Relaxed structures from a DFT study of these cases:
- a 2-atom Mg cluster on bare GaN(10-10)
- a single Mg adatom on bare GaN(10-10)
- a 3-atom Mg cluster on bare GaN(10-10)
- a 4-atom Mg cluster on bare GaN(10-10)

They can include metastable forms and reference structures, such as a clean host or a free molecule. Learned potentials proposed many of the starting structures, and made any amorphous part.

A slab (Ga48MgN48), relaxed in r2SCAN+rVV10 with the first 48 atoms held:
97
Lattice="10.8451 0 0 -4.9375 9.0948 0 0 0 27.6" pbc="T T F"
N 8.517 0.959 2
N 0.464 2.475 2
N 3.256 3.991 2
N 6.048 5.507 2
N -2.005 7.022 2
N 0.787 8.538 2
Ga 1.319 0.9 2.248
Ga 4.111 2.416 2.248
Ga 6.903 3.932 2.248
Ga -1.15 5.448 2.248
Ga 1.642 6.964 2.248
Ga 4.434 8.479 2.248
Ga 6.825 0.746 2.797
Ga -1.228 2.262 2.797
Ga 1.564 3.778 2.797
Ga 4.356 5.293 2.797
Ga -3.697 6.809 2.797
Ga -0.904 8.325 2.797
N 3.105 0.939 2.882
N 5.898 2.455 2.882
N -2.156 3.97 2.882
N 0.637 5.486 2.882
N 3.429 7.002 2.882
N -4.624 8.518 2.882
N 7.118 0.207 4.729
N -0.935 1.723 4.729
N 1.857 3.238 4.729
N 4.649 4.754 4.729
N -3.404 6.27 4.729
N -0.612 7.786 4.729
Ga -0.011 0.02 4.779
Ga 2.781 1.536 4.779
Ga 5.573 3.052 4.779
Ga -2.48 4.567 4.779
Ga 0.312 6.083 4.779
Ga 3.105 7.599 4.779
N 1.699 0.199 5.649
Ga 8.215 1.514 5.622
N 4.491 1.715 5.649
Ga 0.162 3.03 5.622
N 7.284 3.231 5.649
Ga 2.955 4.546 5.622
N -0.77 4.747 5.649
Ga 5.747 6.062 5.622
N 2.023 6.263 5.649
Ga -2.306 7.578 5.622
N 4.815 7.778 5.649
Ga 0.486 9.093 5.622
Ga 1.397 0.75 7.512
N 8.503 0.956 7.485
Ga 4.192 2.267 7.508
N 0.46 2.467 7.48
Ga 6.987 3.784 7.512
N 3.258 3.987 7.478
Ga -1.077 5.312 7.505
N 6.057 5.506 7.48
Ga 1.714 6.831 7.493
N -1.995 7.032 7.485
Ga 4.508 8.344 7.505
N 0.787 8.538 7.474
Ga 9.592 2.287 8.35
Ga 1.55 3.794 8.338
Ga 4.35 5.314 8.338
Ga -3.704 6.844 8.35
Ga 6.781 0.77 8.391
N 3.087 0.97 8.398
N 5.882 2.487 8.398
N -2.161 4.001 8.411
N 0.638 5.509 8.4
N 3.409 7.013 8.4
Ga -0.901 8.375 8.391
N 6.198 8.539 8.411
N 7.105 0.184 10.246
N 1.866 3.208 10.24
N 4.67 4.73 10.24
N -0.586 7.784 10.246
Ga 2.828 1.485 10.333
N -0.922 1.7 10.254
Ga 5.59 2.985 10.333
Ga -2.463 4.537 10.345
Ga 0.293 6.065 10.269
N -3.392 6.246 10.254
Ga 3.13 7.606 10.269
Ga -4.932 9.085 10.345
Ga 8.123 1.643 10.872
Ga 0.08 3.175 10.872
Ga 2.902 4.643 10.857
Ga 5.67 6.21 10.872
Ga -2.364 7.725 10.872
N 1.698 0.197 11.131
N 4.486 1.725 11.138
N 7.287 3.231 11.131
N -0.755 4.765 11.153
N 2.033 6.243 11.183
N 4.791 7.776 11.153
Ga 5.37 0.097 11.319
Mg 1.464 7.292 12.811

A slab (Ga48MgN48), relaxed in PBEsol with the first 48 atoms held:
97
Lattice="10.8451 0 0 -4.9375 9.0948 0 0 0 27.6" pbc="T T F"
N 8.517 0.959 2
N 0.464 2.475 2
N 3.256 3.991 2
N 6.048 5.507 2
N -2.005 7.022 2
N 0.787 8.538 2
Ga 1.319 0.9 2.248
Ga 4.111 2.416 2.248
Ga 6.903 3.932 2.248
Ga -1.15 5.448 2.248
Ga 1.642 6.964 2.248
Ga 4.434 8.479 2.248
Ga 6.825 0.746 2.797
Ga -1.228 2.262 2.797
Ga 1.564 3.778 2.797
Ga 4.356 5.293 2.797
Ga -3.697 6.809 2.797
Ga -0.904 8.325 2.797
N 3.105 0.939 2.882
N 5.898 2.455 2.882
N -2.156 3.97 2.882
N 0.637 5.486 2.882
N 3.429 7.002 2.882
N -4.624 8.518 2.882
N 7.118 0.207 4.729
N -0.935 1.723 4.729
N 1.857 3.238 4.729
N 4.649 4.754 4.729
N -3.404 6.27 4.729
N -0.612 7.786 4.729
Ga -0.011 0.02 4.779
Ga 2.781 1.536 4.779
Ga 5.573 3.052 4.779
Ga -2.48 4.567 4.779
Ga 0.312 6.083 4.779
Ga 3.105 7.599 4.779
N 1.699 0.199 5.649
Ga 8.215 1.514 5.622
N 4.491 1.715 5.649
Ga 0.162 3.03 5.622
N 7.284 3.231 5.649
Ga 2.955 4.546 5.622
N -0.77 4.747 5.649
Ga 5.747 6.062 5.622
N 2.023 6.263 5.649
Ga -2.306 7.578 5.622
N 4.815 7.778 5.649
Ga 0.486 9.093 5.622
Ga 1.397 0.749 7.516
N 8.504 0.956 7.488
Ga 4.192 2.267 7.511
N 0.46 2.468 7.484
Ga 6.987 3.784 7.516
N 3.258 3.987 7.482
Ga -1.077 5.312 7.509
N 6.056 5.506 7.484
Ga 1.714 6.831 7.498
N -1.995 7.032 7.488
Ga 4.508 8.344 7.509
N 0.787 8.538 7.478
Ga 1.55 3.795 8.347
Ga 4.35 5.315 8.347
Ga 6.783 0.771 8.396
N 3.087 0.971 8.409
Ga 9.593 2.287 8.358
N 5.881 2.488 8.409
N -2.162 4.002 8.421
N 0.636 5.51 8.41
Ga -3.704 6.843 8.358
N 3.409 7.016 8.41
Ga -0.903 8.373 8.396
N 6.197 8.54 8.421
N 7.102 0.184 10.257
Ga 2.827 1.486 10.344
N -0.921 1.699 10.265
Ga 5.59 2.986 10.344
N 1.866 3.206 10.252
N 4.671 4.729 10.252
Ga 0.293 6.065 10.282
N 7.453 6.245 10.265
Ga 3.131 7.605 10.282
N -0.584 7.787 10.257
Ga -2.464 4.537 10.356
Ga -4.931 9.085 10.356
Ga 8.122 1.648 10.878
Ga 0.077 3.182 10.879
Ga 2.9 4.647 10.866
Ga 5.666 6.216 10.879
Ga -2.368 7.729 10.878
N 1.696 0.201 11.155
N 4.481 1.734 11.166
N 7.284 3.235 11.155
N -0.759 4.772 11.177
N 2.031 6.246 11.201
N 4.788 7.783 11.177
Ga 5.366 0.103 11.309
Mg 1.452 7.315 12.822

A slab (Ga48MgN48), relaxed in rev-vdW-DF2 with the first 48 atoms held:
97
Lattice="10.8451 0 0 -4.9375 9.0948 0 0 0 27.6" pbc="T T F"
N 8.517 0.959 2
N 0.464 2.475 2
N 3.256 3.991 2
N 6.048 5.507 2
N -2.005 7.022 2
N 0.787 8.538 2
Ga 1.319 0.9 2.248
Ga 4.111 2.416 2.248
Ga 6.903 3.932 2.248
Ga -1.15 5.448 2.248
Ga 1.642 6.964 2.248
Ga 4.434 8.479 2.248
Ga 6.825 0.746 2.797
Ga -1.228 2.262 2.797
Ga 1.564 3.778 2.797
Ga 4.356 5.293 2.797
Ga -3.697 6.809 2.797
Ga -0.904 8.325 2.797
N 3.105 0.939 2.882
N 5.898 2.455 2.882
N -2.156 3.97 2.882
N 0.637 5.486 2.882
N 3.429 7.002 2.882
N -4.624 8.518 2.882
N 7.118 0.207 4.729
N -0.935 1.723 4.729
N 1.857 3.238 4.729
N 4.649 4.754 4.729
N -3.404 6.27 4.729
N -0.612 7.786 4.729
Ga -0.011 0.02 4.779
Ga 2.781 1.536 4.779
Ga 5.573 3.052 4.779
Ga -2.48 4.567 4.779
Ga 0.312 6.083 4.779
Ga 3.105 7.599 4.779
N 1.699 0.199 5.649
Ga 8.215 1.514 5.622
N 4.491 1.715 5.649
Ga 0.162 3.03 5.622
N 7.284 3.231 5.649
Ga 2.955 4.546 5.622
N -0.77 4.747 5.649
Ga 5.747 6.062 5.622
N 2.023 6.263 5.649
Ga -2.306 7.578 5.622
N 4.815 7.778 5.649
Ga 0.486 9.093 5.622
Ga 1.399 0.746 7.534
N 8.503 0.956 7.504
Ga 4.194 2.263 7.53
N 0.459 2.468 7.497
Ga 6.989 3.781 7.534
N 3.258 3.988 7.496
Ga -1.075 5.308 7.528
N 6.056 5.507 7.497
Ga 1.716 6.827 7.516
N -1.995 7.033 7.504
Ga 4.51 8.34 7.528
N 0.787 8.539 7.494
Ga 6.787 0.765 8.432
N 3.087 0.97 8.446
Ga 9.596 2.282 8.392
N 5.881 2.487 8.446
Ga 1.552 3.79 8.38
Ga 4.352 5.31 8.38
N 0.636 5.51 8.447
Ga -3.702 6.838 8.392
N 3.409 7.015 8.448
Ga -0.9 8.368 8.432
N -2.161 4.002 8.459
N 6.197 8.54 8.459
N 7.099 0.182 10.308
N -0.921 1.698 10.31
N 1.865 3.204 10.295
N 4.673 4.729 10.295
Ga 0.3 6.06 10.334
N -3.391 6.245 10.311
Ga 3.13 7.597 10.335
N -0.58 7.788 10.308
Ga 2.829 1.482 10.395
Ga 5.593 2.982 10.395
Ga -2.461 4.533 10.411
Ga -4.929 9.08 10.411
Ga 8.126 1.638 10.964
Ga 0.082 3.171 10.968
Ga 2.908 4.632 10.954
Ga 5.672 6.206 10.968
Ga -2.36 7.72 10.965
N 1.696 0.201 11.23
N 4.479 1.739 11.241
N 7.284 3.235 11.23
N -0.757 4.773 11.253
N 2.033 6.243 11.279
N 4.786 7.783 11.253
Ga 5.37 0.098 11.397
Mg 1.461 7.294 12.926

A slab (Ga48Mg2N48), relaxed in r2SCAN+rVV10 with the first 48 atoms held:
98
Lattice="10.8451 0 0 -4.9375 9.0948 0 0 0 27.6" pbc="T T F"
N 8.517 0.959 2
N 0.464 2.475 2
N 3.256 3.991 2
N 6.048 5.507 2
N -2.005 7.022 2
N 0.787 8.538 2
Ga 1.319 0.9 2.248
Ga 4.111 2.416 2.248
Ga 6.903 3.932 2.248
Ga -1.15 5.448 2.248
Ga 1.642 6.964 2.248
Ga 4.434 8.479 2.248
Ga 6.825 0.746 2.797
Ga -1.228 2.262 2.797
Ga 1.564 3.778 2.797
Ga 4.356 5.293 2.797
Ga -3.697 6.809 2.797
Ga -0.904 8.325 2.797
N 3.105 0.939 2.882
N 5.898 2.455 2.882
N -2.156 3.97 2.882
N 0.637 5.486 2.882
N 3.429 7.002 2.882
N -4.624 8.518 2.882
N 7.118 0.207 4.729
N -0.935 1.723 4.729
N 1.857 3.238 4.729
N 4.649 4.754 4.729
N -3.404 6.27 4.729
N -0.612 7.786 4.729
Ga -0.011 0.02 4.779
Ga 2.781 1.536 4.779
Ga 5.573 3.052 4.779
Ga -2.48 4.567 4.779
Ga 0.312 6.083 4.779
Ga 3.105 7.599 4.779
N 1.699 0.199 5.649
Ga 8.215 1.514 5.622
N 4.491 1.715 5.649
Ga 0.162 3.03 5.622
N 7.284 3.231 5.649
Ga 2.955 4.546 5.622
N -0.77 4.747 5.649
Ga 5.747 6.062 5.622
N 2.023 6.263 5.649
Ga -2.306 7.578 5.622
N 4.815 7.778 5.649
Ga 0.486 9.093 5.622
Ga 1.381 0.739 7.494
N 8.504 0.959 7.492
Ga 4.212 2.275 7.494
N 0.454 2.456 7.471
Ga 6.976 3.789 7.539
N 3.277 3.989 7.471
Ga -1.116 5.311 7.473
N 6.056 5.517 7.492
Ga 1.738 6.86 7.473
N -2.007 7.032 7.476
Ga 4.514 8.34 7.539
N 0.78 8.545 7.476
N 3.091 0.965 8.346
Ga 1.562 3.781 8.29
N 0.642 5.476 8.266
Ga 6.781 0.765 8.4
Ga 9.593 2.286 8.359
N -2.158 4.006 8.444
Ga 4.349 5.326 8.359
Ga -3.689 6.856 8.399
N 3.4 7.023 8.444
Ga -0.918 8.35 8.425
N 5.868 2.485 8.454
N -4.633 8.56 8.454
Ga 0.318 6.075 10.024
Ga 2.799 1.503 10.169
N 1.857 3.238 10.2
N -0.595 7.753 10.216
N 7.13 0.217 10.254
N -0.905 1.728 10.279
N 4.629 4.731 10.278
N 7.426 6.266 10.253
Ga 0.063 0.007 10.401
Ga 5.544 2.982 10.401
Ga -2.487 4.58 10.38
Ga 3.099 7.611 10.38
Ga 8.137 1.672 10.886
Ga 0.083 3.222 10.854
Ga 2.837 4.717 10.854
Ga 5.657 6.213 10.886
N 1.773 0.264 11.211
N 4.398 1.687 11.211
N 7.271 3.244 11.164
N -0.712 4.857 11.175
N 1.9 6.275 11.174
N 4.811 7.796 11.164
Ga 5.504 0.001 11.346
Ga -2.355 7.512 11.346
Mg -0.038 6.718 12.416
Mg 3.32 0.544 12.593

A slab (Ga48Mg2N48), relaxed in r2SCAN+rVV10 with the first 48 atoms held:
98
Lattice="10.8451 0 0 -4.9375 9.0948 0 0 0 27.6" pbc="T T F"
N 8.517 0.959 2
N 0.464 2.475 2
N 3.256 3.991 2
N 6.048 5.507 2
N -2.005 7.022 2
N 0.787 8.538 2
Ga 1.319 0.9 2.248
Ga 4.111 2.416 2.248
Ga 6.903 3.932 2.248
Ga -1.15 5.448 2.248
Ga 1.642 6.964 2.248
Ga 4.434 8.479 2.248
Ga 6.825 0.746 2.797
Ga -1.228 2.262 2.797
Ga 1.564 3.778 2.797
Ga 4.356 5.293 2.797
Ga -3.697 6.809 2.797
Ga -0.904 8.325 2.797
N 3.105 0.939 2.882
N 5.898 2.455 2.882
N -2.156 3.97 2.882
N 0.637 5.486 2.882
N 3.429 7.002 2.882
N -4.624 8.518 2.882
N 7.118 0.207 4.729
N -0.935 1.723 4.729
N 1.857 3.238 4.729
N 4.649 4.754 4.729
N -3.404 6.27 4.729
N -0.612 7.786 4.729
Ga -0.011 0.02 4.779
Ga 2.781 1.536 4.779
Ga 5.573 3.052 4.779
Ga -2.48 4.567 4.779
Ga 0.312 6.083 4.779
Ga 3.105 7.599 4.779
N 1.699 0.199 5.649
Ga 8.215 1.514 5.622
N 4.491 1.715 5.649
Ga 0.162 3.03 5.622
N 7.284 3.231 5.649
Ga 2.955 4.546 5.622
N -0.77 4.747 5.649
Ga 5.747 6.062 5.622
N 2.023 6.263 5.649
Ga -2.306 7.578 5.622
N 4.815 7.778 5.649
Ga 0.486 9.093 5.622
Ga 1.404 0.76 7.507
N 8.507 0.945 7.469
Ga 4.201 2.267 7.518
N 0.468 2.476 7.474
Ga 6.963 3.793 7.487
N 3.263 3.988 7.483
Ga -1.063 5.321 7.486
N 6.053 5.515 7.485
Ga 1.706 6.823 7.524
N -1.998 7.024 7.475
Ga 4.504 8.327 7.507
N 0.782 8.542 7.498
Ga 9.595 2.261 8.334
Ga 1.55 3.807 8.344
N -2.159 3.983 8.341
Ga 6.822 0.776 8.384
N 3.099 0.966 8.402
N 5.902 2.49 8.428
Ga 4.343 5.327 8.353
N 0.602 5.501 8.444
Ga -3.699 6.87 8.362
N 3.403 7.022 8.416
Ga -0.933 8.343 8.394
N 6.201 8.549 8.379
Ga 8.36 4.564 10.144
N 9.91 1.682 10.185
N 1.881 3.221 10.242
N -3.368 6.278 10.223
N 7.144 0.203 10.278
Ga 2.811 1.49 10.327
N 4.671 4.723 10.258
N -0.62 7.751 10.272
Ga -4.917 9.077 10.304
Ga 5.615 3.018 10.353
Ga 0.292 6.045 10.382
Ga 3.107 7.569 10.351
Ga 0.104 3.099 10.841
Ga 5.348 0.122 10.883
Ga 2.883 4.695 10.881
Ga 5.694 6.209 10.856
N 1.684 0.229 11.102
Ga 8.215 1.565 11.125
N 4.509 1.714 11.138
N 4.819 7.771 11.112
N 7.335 3.288 11.165
N -0.843 4.661 11.217
N 1.998 6.253 11.165
Ga -2.363 7.7 11.208
Mg 8.581 3.813 12.726
Mg -2.035 6.559 13.678

A slab (Ga48Mg2N48), relaxed in r2SCAN+rVV10 with the first 48 atoms held:
98
Lattice="10.8451 0 0 -4.9375 9.0948 0 0 0 27.6" pbc="T T F"
N 8.517 0.959 2
N 0.464 2.475 2
N 3.256 3.991 2
N 6.048 5.507 2
N -2.005 7.022 2
N 0.787 8.538 2
Ga 1.319 0.9 2.248
Ga 4.111 2.416 2.248
Ga 6.903 3.932 2.248
Ga -1.15 5.448 2.248
Ga 1.642 6.964 2.248
Ga 4.434 8.479 2.248
Ga 6.825 0.746 2.797
Ga -1.228 2.262 2.797
Ga 1.564 3.778 2.797
Ga 4.356 5.293 2.797
Ga -3.697 6.809 2.797
Ga -0.904 8.325 2.797
N 3.105 0.939 2.882
N 5.898 2.455 2.882
N -2.156 3.97 2.882
N 0.637 5.486 2.882
N 3.429 7.002 2.882
N -4.624 8.518 2.882
N 7.118 0.207 4.729
N -0.935 1.723 4.729
N 1.857 3.238 4.729
N 4.649 4.754 4.729
N -3.404 6.27 4.729
N -0.612 7.786 4.729
Ga -0.011 0.02 4.779
Ga 2.781 1.536 4.779
Ga 5.573 3.052 4.779
Ga -2.48 4.567 4.779
Ga 0.312 6.083 4.779
Ga 3.105 7.599 4.779
N 1.699 0.199 5.649
Ga 8.215 1.514 5.622
N 4.491 1.715 5.649
Ga 0.162 3.03 5.622
N 7.284 3.231 5.649
Ga 2.955 4.546 5.622
N -0.77 4.747 5.649
Ga 5.747 6.062 5.622
N 2.023 6.263 5.649
Ga -2.306 7.578 5.622
N 4.815 7.778 5.649
Ga 0.486 9.093 5.622
Ga 1.385 0.76 7.508
N 8.514 0.957 7.474
Ga 4.194 2.264 7.511
N 0.448 2.469 7.476
Ga 6.989 3.783 7.511
N 3.255 3.984 7.479
Ga -1.074 5.3 7.506
N 6.055 5.505 7.477
Ga 1.716 6.837 7.497
N -1.997 7.024 7.483
Ga 4.507 8.349 7.499
N 0.798 8.55 7.484
Ga 1.54 3.791 8.333
Ga 4.351 5.309 8.333
Ga -3.704 6.835 8.347
Ga -0.91 8.366 8.349
Ga 6.831 0.797 8.409
N 3.081 0.961 8.403
Ga 9.572 2.281 8.398
N 5.881 2.487 8.397
N -2.167 4.007 8.403
N 0.637 5.514 8.399
N 3.422 7.017 8.412
N 6.196 8.53 8.414
N 9.903 1.711 10.233
N 1.865 3.208 10.239
N 4.673 4.731 10.236
N -3.386 6.247 10.248
Ga -0.002 0.039 10.302
N 7.14 0.204 10.252
Ga 2.798 1.495 10.334
Ga 5.647 2.997 10.335
Ga 8.377 4.495 10.346
Ga 0.298 6.041 10.285
Ga 3.099 7.606 10.26
N -0.595 7.763 10.254
Ga 2.903 4.638 10.842
Ga 5.374 0.151 10.9
Ga 0.064 3.154 10.869
Ga 5.693 6.177 10.88
Ga -2.383 7.726 10.874
N 1.681 0.197 11.149
N 4.487 1.722 11.115
N -0.757 4.755 11.146
N 7.286 3.24 11.151
N 2.024 6.242 11.168
N 4.81 7.772 11.206
Ga 8.204 1.621 11.449
Mg 4.067 8.718 12.914
Mg 1.921 6.697 13.16

A slab (Ga48Mg2N48), relaxed in PBEsol with the first 48 atoms held:
98
Lattice="10.8451 0 0 -4.9375 9.0948 0 0 0 27.6" pbc="T T F"
N 8.517 0.959 2
N 0.464 2.475 2
N 3.256 3.991 2
N 6.048 5.507 2
N -2.005 7.022 2
N 0.787 8.538 2
Ga 1.319 0.9 2.248
Ga 4.111 2.416 2.248
Ga 6.903 3.932 2.248
Ga -1.15 5.448 2.248
Ga 1.642 6.964 2.248
Ga 4.434 8.479 2.248
Ga 6.825 0.746 2.797
Ga -1.228 2.262 2.797
Ga 1.564 3.778 2.797
Ga 4.356 5.293 2.797
Ga -3.697 6.809 2.797
Ga -0.904 8.325 2.797
N 3.105 0.939 2.882
N 5.898 2.455 2.882
N -2.156 3.97 2.882
N 0.637 5.486 2.882
N 3.429 7.002 2.882
N -4.624 8.518 2.882
N 7.118 0.207 4.729
N -0.935 1.723 4.729
N 1.857 3.238 4.729
N 4.649 4.754 4.729
N -3.404 6.27 4.729
N -0.612 7.786 4.729
Ga -0.011 0.02 4.779
Ga 2.781 1.536 4.779
Ga 5.573 3.052 4.779
Ga -2.48 4.567 4.779
Ga 0.312 6.083 4.779
Ga 3.105 7.599 4.779
N 1.699 0.199 5.649
Ga 8.215 1.514 5.622
N 4.491 1.715 5.649
Ga 0.162 3.03 5.622
N 7.284 3.231 5.649
Ga 2.955 4.546 5.622
N -0.77 4.747 5.649
Ga 5.747 6.062 5.622
N 2.023 6.263 5.649
Ga -2.306 7.578 5.622
N 4.815 7.778 5.649
Ga 0.486 9.093 5.622
Ga 1.381 0.738 7.498
N 8.505 0.959 7.495
Ga 4.213 2.276 7.498
N 0.454 2.457 7.475
Ga 6.976 3.788 7.544
N 3.277 3.989 7.475
Ga -1.116 5.311 7.477
N 6.054 5.516 7.495
Ga 1.739 6.86 7.477
N -2.009 7.033 7.479
Ga 4.515 8.34 7.544
N 0.781 8.547 7.479
Ga 1.563 3.78 8.3
N 0.642 5.476 8.274
Ga 6.784 0.766 8.407
N 3.091 0.964 8.354
Ga 9.594 2.286 8.368
Ga 4.348 5.326 8.368
Ga -3.691 6.855 8.406
Ga -0.917 8.348 8.43
N 5.866 2.485 8.465
N -2.158 4.007 8.455
N 3.399 7.025 8.455
N -4.633 8.56 8.465
Ga 0.317 6.076 10.035
Ga 2.8 1.501 10.179
N 1.858 3.236 10.213
N -0.597 7.758 10.223
N 7.13 0.218 10.265
N -0.904 1.728 10.291
N 4.627 4.731 10.291
N 7.424 6.266 10.264
Ga 0.063 0.008 10.413
Ga 5.543 2.983 10.413
Ga 8.357 4.58 10.391
Ga 3.099 7.612 10.391
Ga 8.134 1.679 10.892
Ga 0.081 3.229 10.863
Ga 2.832 4.723 10.863
Ga 5.652 6.219 10.892
N 1.773 0.262 11.228
N 4.399 1.687 11.228
N 7.267 3.25 11.188
N -0.717 4.864 11.197
N 1.896 6.282 11.196
N 4.809 7.803 11.188
Ga 5.503 0 11.353
Ga -2.353 7.512 11.352
Mg -0.039 6.721 12.434
Mg 3.32 0.545 12.608

A slab (Ga48Mg2N48), relaxed in rev-vdW-DF2 with the first 48 atoms held:
98
Lattice="10.8451 0 0 -4.9375 9.0948 0 0 0 27.6" pbc="T T F"
N 8.517 0.959 2
N 0.464 2.475 2
N 3.256 3.991 2
N 6.048 5.507 2
N -2.005 7.022 2
N 0.787 8.538 2
Ga 1.319 0.9 2.248
Ga 4.111 2.416 2.248
Ga 6.903 3.932 2.248
Ga -1.15 5.448 2.248
Ga 1.642 6.964 2.248
Ga 4.434 8.479 2.248
Ga 6.825 0.746 2.797
Ga -1.228 2.262 2.797
Ga 1.564 3.778 2.797
Ga 4.356 5.293 2.797
Ga -3.697 6.809 2.797
Ga -0.904 8.325 2.797
N 3.105 0.939 2.882
N 5.898 2.455 2.882
N -2.156 3.97 2.882
N 0.637 5.486 2.882
N 3.429 7.002 2.882
N -4.624 8.518 2.882
N 7.118 0.207 4.729
N -0.935 1.723 4.729
N 1.857 3.238 4.729
N 4.649 4.754 4.729
N -3.404 6.27 4.729
N -0.612 7.786 4.729
Ga -0.011 0.02 4.779
Ga 2.781 1.536 4.779
Ga 5.573 3.052 4.779
Ga -2.48 4.567 4.779
Ga 0.312 6.083 4.779
Ga 3.105 7.599 4.779
N 1.699 0.199 5.649
Ga 8.215 1.514 5.622
N 4.491 1.715 5.649
Ga 0.162 3.03 5.622
N 7.284 3.231 5.649
Ga 2.955 4.546 5.622
N -0.77 4.747 5.649
Ga 5.747 6.062 5.622
N 2.023 6.263 5.649
Ga -2.306 7.578 5.622
N 4.815 7.778 5.649
Ga 0.486 9.093 5.622
Ga 1.382 0.733 7.516
N 8.503 0.959 7.511
Ga 4.216 2.272 7.516
N 0.452 2.456 7.489
N 3.278 3.99 7.489
Ga -1.114 5.306 7.495
N 6.056 5.518 7.511
Ga 1.741 6.856 7.495
N -2.008 7.033 7.495
N 0.78 8.546 7.495
Ga 6.978 3.786 7.564
Ga 4.516 8.337 7.564
Ga 1.565 3.776 8.331
N 0.642 5.477 8.312
Ga 6.785 0.76 8.443
N 3.092 0.963 8.388
Ga 9.595 2.281 8.402
Ga 4.352 5.322 8.402
Ga -3.687 6.85 8.443
N 5.867 2.485 8.504
N -2.158 4.007 8.493
N 3.399 7.024 8.493
Ga -0.914 8.341 8.466
N -4.633 8.56 8.504
Ga 0.318 6.073 10.086
Ga 2.806 1.49 10.226
N 7.123 0.214 10.315
N -0.907 1.723 10.336
N 1.861 3.231 10.252
N 4.633 4.731 10.336
N 7.432 6.269 10.315
N -0.597 7.76 10.276
Ga -2.484 4.575 10.447
Ga 3.1 7.607 10.447
Ga 0.064 0.004 10.47
Ga 5.546 2.98 10.47
Ga 0.091 3.211 10.947
Ga 2.841 4.704 10.947
Ga 8.136 1.665 10.981
Ga 5.663 6.21 10.981
N 1.771 0.27 11.303
N 4.393 1.694 11.302
N 7.269 3.25 11.268
N -0.71 4.859 11.272
N 1.896 6.273 11.271
N 4.807 7.801 11.268
Ga -2.34 7.504 11.441
Ga 0.565 9.081 11.442
Mg -0.015 6.681 12.521
Mg 3.298 0.584 12.7

A slab (Ga48Mg3N48), relaxed in r2SCAN+rVV10 with the first 48 atoms held:
99
Lattice="10.8451 0 0 -4.9375 9.0948 0 0 0 27.6" pbc="T T F"
N 8.517 0.959 2
N 0.464 2.475 2
N 3.256 3.991 2
N 6.048 5.507 2
N -2.005 7.022 2
N 0.787 8.538 2
Ga 1.319 0.9 2.248
Ga 4.111 2.416 2.248
Ga 6.903 3.932 2.248
Ga -1.15 5.448 2.248
Ga 1.642 6.964 2.248
Ga 4.434 8.479 2.248
Ga 6.825 0.746 2.797
Ga -1.228 2.262 2.797
Ga 1.564 3.778 2.797
Ga 4.356 5.293 2.797
Ga -3.697 6.809 2.797
Ga -0.904 8.325 2.797
N 3.105 0.939 2.882
N 5.898 2.455 2.882
N -2.156 3.97 2.882
N 0.637 5.486 2.882
N 3.429 7.002 2.882
N -4.624 8.518 2.882
N 7.118 0.207 4.729
N -0.935 1.723 4.729
N 1.857 3.238 4.729
N 4.649 4.754 4.729
N -3.404 6.27 4.729
N -0.612 7.786 4.729
Ga -0.011 0.02 4.779
Ga 2.781 1.536 4.779
Ga 5.573 3.052 4.779
Ga -2.48 4.567 4.779
Ga 0.312 6.083 4.779
Ga 3.105 7.599 4.779
N 1.699 0.199 5.649
Ga 8.215 1.514 5.622
N 4.491 1.715 5.649
Ga 0.162 3.03 5.622
N 7.284 3.231 5.649
Ga 2.955 4.546 5.622
N -0.77 4.747 5.649
Ga 5.747 6.062 5.622
N 2.023 6.263 5.649
Ga -2.306 7.578 5.622
N 4.815 7.778 5.649
Ga 0.486 9.093 5.622
Ga 1.393 0.77 7.521
N 8.536 0.957 7.466
Ga 4.156 2.272 7.474
N 0.454 2.485 7.494
Ga 7.002 3.82 7.47
N 3.251 3.994 7.474
Ga -1.077 5.3 7.535
N 6.045 5.513 7.472
Ga 1.709 6.816 7.503
N -2.015 7.021 7.499
Ga 4.521 8.342 7.497
N 0.785 8.531 7.478
N 5.908 2.439 8.259
Ga 6.854 0.745 8.35
N 3.102 0.973 8.44
Ga 9.577 2.288 8.403
Ga 1.559 3.813 8.383
N 8.649 4.001 8.447
Ga 4.338 5.328 8.372
N 0.626 5.523 8.438
Ga 7.115 6.821 8.399
N 3.413 7.035 8.394
Ga -0.918 8.351 8.36
N 6.204 8.542 8.416
Ga 5.645 3.017 10.021
N 7.137 0.22 10.224
N 4.677 4.715 10.173
Ga -0.008 0.021 10.296
N 9.865 1.718 10.264
N 1.863 3.229 10.253
N 7.421 6.258 10.283
Ga 3.107 7.575 10.254
N -0.594 7.789 10.292
Ga 2.791 1.536 10.368
Ga 8.334 4.531 10.395
Ga 0.343 6.051 10.363
Ga 5.375 0.183 10.863
Ga 0.068 3.166 10.872
Ga -2.403 7.723 10.885
N 1.684 0.217 11.16
N 4.554 1.824 11.168
N 7.139 3.244 11.209
Ga 2.985 4.515 11.164
N -0.784 4.751 11.159
Ga 5.693 6.087 11.209
N 2.06 6.264 11.195
N 4.798 7.787 11.18
Ga 8.153 1.592 11.367
Mg 5.349 3.469 12.447
Mg 4.215 8.764 12.891
Mg 2.762 6.154 13.133
